{"compound": "rhombohedral AlLaO₃", "system": "Bᵢ migration, q=+3", "method": "r²SCAN", "migration barrier in the (0 0 1) plane [eV]": 1.64, "migration barrier ΔEm in all three dimensions (upper limit) [eV]": 1.83}
{"compound": "cubic O₃Y₂", "space_group": "Ia3̄, No. 206", "system": "F_O-N_O pair", "method": "PBE0", "(3+/+) CTL above the VBM [eV]": 1.87, "(+/0) CTL above the VBM [eV]": 2.52, "(0/2−) CTL above the VBM [eV]": 5.74}
{"compound": "Ag₂CdS₃SeSn", "space_group": "Cm, No. 8", "system": "Sb_Sn defect, under the most favorable growth conditions for the defect", "method": "r2SCAN+rVV10 with HSE06 band edges", "ΔEf(q = +1) with the Fermi energy at the VBM [eV]": 0.09, "ΔEf(q = 0) with the Fermi energy at the VBM [eV]": 0.90, "ΔEf(q = -1) with the Fermi energy at the VBM [eV]": 2.10}
{"compound": "BF₁₃Sn₅", "space_group": "P2₁/c, No. 14", "system": "In_Sn defect, Wyckoff site 4e at 0.38, 0.16, 1.0, growth conditions giving the lowest defect formation energy", "method": "r2SCAN+rVV10 with HSE06 band edges", "ΔEf(q = +1) with the Fermi energy at the VBM [eV]": -0.84, "ΔEf(q = 0) with the Fermi energy at the VBM [eV]": 1.28, "ΔEf(q = -1) with the Fermi energy at the VBM [eV]": 3.05}